DFT results

At the r2SCAN+rVV10 level, ZrPtGe (001)/CaO (100), coincidence cell 2 (remark: this method failed a lab check: work of separation) shows a work of separation of 1.33 J/m².
According to r2SCAN+rVV10, Mo (111)/TaN (10-11) (P-6m2) has a work of separation of 5.04 J/m², a shortest distance across of 2.10 Å and a contact potential of -0.297 eV.